Formula, Case, Functional, Remark, Result
N_O near the Al2O3/Al0.25Ga0.75N(0001) interface, "1.0 Å inside the amorphous Al2O3 from interface 1, where it meets the Ga face (0001) of Al0.25Ga0.75N, site with bonds to 2 Al and 1 Ga", hybrid DFT (HSE06), one site in one model, "net spin moment of the cell at charge +1 0.00 Bohr magnetons; minimum bond length at the N atom (N–O bond), charge state +1 1.488 Å; IAO-based partial atomic charge on N at total charge +1 -0.59 e"
hexagonal 2H-MoSe2 (P63/mmc) with Mo sites 4.17% occupied by W (6.7×10²⁰ dopants/cm³), "bulk layered host at its undoped r2SCAN+rVV10 lattice constants, regularly spaced neutral dopants, without spin-orbit effects", TASK on r²SCAN+rVV10 geometries, not checked against measurements, "change in VBM energy due to doping, with the host atom cores as reference 0.001 eV; Bloch spectral weight of the VB edge 100 %; VBM weight on W 2.3 %; ΔE_CBM (doped minus undoped, host cores aligned) 0.004 eV; unfolded weight at the conduction band edge Ec 96 %; CBM weight on W 0.9 %"